Computed values

We ran Boltzmann equation in r2SCAN+U on Ca₂CoNbO₆ (space group R3̄) (temperature: 300) and found that its mean lattice thermal conductivity at 300 K by the Boltzmann equation in r2SCAN+U is 2.93 W/(m K), its lattice thermal conductivity in its worst direction at 300 K by the Boltzmann equation in r2SCAN+U is 2.76 W/(m K) and its ratio of the best direction's lattice thermal conductivity to the worst's at 300 K by the Boltzmann equation in r2SCAN+U is 1.09.